{"compound": "fluorite-type CoSi2", "measured": "Debye temperature = 510 K", "method": "r²SCAN", "highest phonon frequency [cm-1]": 397, "mean phonon frequency [cm-1]": 293, "Debye temperature of the mean phonon frequency [K]": 562, "widest phonon gap [cm-1]": 0, "zero point energy [meV/atom]": 54.4, "isochoric specific heat at 298 K [J/(g K)]": 0.547}
{"compound": "Sr2Ti2As2OF2", "space_group": "I4/mmm", "method": "r²SCAN", "remark": "may be too low, without LO-TO splitting", "highest phonon frequency [cm-1]": 584}
{"compound": "titanium vanadium oxide TiVO4", "space_group": "Cm", "method": "r²SCAN+U", "rms displacement at 298 K (Ti, a) [Å]": 0.067, "rms displacement at 298 K (Ti, b) [Å]": 0.066, "rms displacement at 298 K (Ti, c) [Å]": 0.062, "rms displacement at 298 K (V, a) [Å]": 0.063, "rms displacement at 298 K (V, b) [Å]": 0.064, "rms displacement at 298 K (V, c) [Å]": 0.061}
{"compound": "strontium aluminum antimonide Sr3AlSb3", "space_group": "Cmce", "system": "conduction-band electrons", "method": "HSE06 + spin-orbit coupling", "highest power factor over relaxation time (with a coefficient of at least 100 microvolt per K, 300 K) [×10¹⁰ W/(m K² s)]": 2.6, "highest power factor over relaxation time (with a coefficient of at least 100 microvolt per K, 600 K) [×10¹⁰ W/(m K² s)]": 14}
{"compound": "yttrium rhodium silicide YRh2Si", "space_group": "P63/mmc", "method": "r²SCAN", "highest phonon energy [meV]": 54}
{"compound": "Mo2Si", "space_group": "I4/mcm", "method": "r²SCAN", "plasma energy [eV]": 4.8, "root mean square Fermi speed [×10⁶ m/s]": 0.44, "coupling weighted logarithmic mean phonon energy [meV]": 20, "coupling weighted root mean square phonon energy [meV]": 24, "lambda times mean square phonon energy [meV²]": 370, "phonon energy below which half of lambda lies [meV]": 20}
{"compound": "strontium silver tin fluoride SrAg2SnF8", "space_group": "P2/m", "method": "r²SCAN", "isochoric specific heat at 298 K [J/(g K)]": 0.460}
{"compound": "sodium bismuth oxide Na3BiO3", "space_group": "I-43m", "system": "valence-band holes", "method": "HSE06 + spin-orbit coupling", "remark": "The holes are so heavy that they may hop rather than move in bands, which the calculation assumes", "Seebeck coefficient at 900 K (doping 1e+18 per cm³) [μV/K]": 840, "Seebeck coefficient at 900 K (doping 1e+19 per cm³) [μV/K]": 642, "Seebeck coefficient at 900 K (doping 1e+20 per cm³) [μV/K]": 443, "Seebeck coefficient at 900 K (doping 1e+21 per cm³) [μV/K]": 240}